DD-PBE0 on HSE06 geometries gives substitutional Os on the In site (OsIn) in bixbyite In$_{2}$O$_{3}$ in Ia$\bar{3}$, No. 206 (charge +1, spin 1, on the In site with 6 O at a mean 2.18 Å, about Ci symmetry, nucleus: In with 6 O at 2.12 to 2.29 Å, 3.35 Å from the atom with the most spin, mean of 2 alike) (remark: the sign means little, as η is near 1) an indium-115 quadrupole coupling constant eQV_zz/h of 131 MHz.